Calculations on a surface Zr atom (bonded to 6 O, and to O of the adsorbate; 1.4 Å below the adsorbate-free surface's top heavy atom; one of 3 alike) beside intact adsorbed Mo(CO)6 on bare (-111) surface of monoclinic ZrO2 (0.75 nm⁻² coverage) with r²SCAN+rVV10 yield a length of the shortest zirconium–oxygen bond of 2.08 angstrom, a d_max(Zr–O) of 2.16 angstrom and a r(Zr_surf–O_ads) of 2.46 angstrom.